| Formula | Symmetry | System | Functional | Result |
|---|---|---|---|---|
| Ca2Cu4AlGe3 | P-4m2, no. 115 | - | r²SCAN+SOC | D(E) averaged from about 0.4 eV below to about 0.4 eV above EF 0.370 states/eV per atom |
| V5RuGe2 | P-4m2 | Pd substituting for Ru, 1 in 4 | r²SCAN+rVV10 | D(E) averaged from about 0.4 eV below to about 0.4 eV above EF 0.614 states/eV per atom |
| Sc4SnC2Se | P-6m2, no. 187 | neutral C monovacancy (VC), 32-atom cell | HSE06 | D(E) averaged from about 0.4 eV below to about 0.4 eV above EF 0.287 states/eV per atom |
| Ta4AlS8 | I-4m2, no. 119 | - | MN15-L | D(E) averaged from about 0.4 eV below to about 0.4 eV above EF 0.442 states/eV per atom |
| Nb4CoNi5Al2 | Amm2 | - | r²SCAN+rVV10 | D(E) averaged from about 0.4 eV below to about 0.4 eV above EF 1.165 states/eV per atom |
| ZrTi2WC4 | C2/m, no. 12 | - | TPSS | D(E) averaged from about 0.4 eV below to about 0.4 eV above EF 0.313 states/eV per atom |
| Ru6NiAl7 | R-3 | - | LAK | D(E) averaged from about 0.4 eV below to about 0.4 eV above EF 0.620 states/eV per atom |
| BaMgAg | Pnma, no. 62 | Li substituting for Mg (LiMg), 1 in 8 | MS0 | D(E) averaged from about 0.4 eV below to about 0.4 eV above EF 0.670 states/eV per atom |
| AlB2 | P6/mmm, no. 191 | Ga substituting for B (GaB), 1 in 48 | r²SCAN+D4 | D(E) averaged from about 0.4 eV below to about 0.4 eV above EF 0.121 states/eV per atom |
| NbW3Mo2C3 | P3m1 | neutral W vacancy (site 3 of 3), 36-atom cell | HSE06 | D(E) averaged from about 0.4 eV below to about 0.4 eV above EF 0.343 states/eV per atom |
| A15 Mo3Al | Pm-3n, no. 223 | Li substituting for Mo (LiMo), 1 in 24 | optB88-vdW | D(E) averaged from about 0.4 eV below to about 0.4 eV above EF 0.528 states/eV per atom |
| GdPd2O4 | I41/a, no. 88 | neutral O monovacancy (VO), 28-atom cell | HSE06 | D(E) averaged from about 0.4 eV below to about 0.4 eV above EF 0.065 states/eV per atom; spin polarisation near the Fermi level 5.73 %; total magnetization of the cell 28 Bohr magnetons; highest spin magnetic moment among all atomic sites 6.944 Bohr magnetons |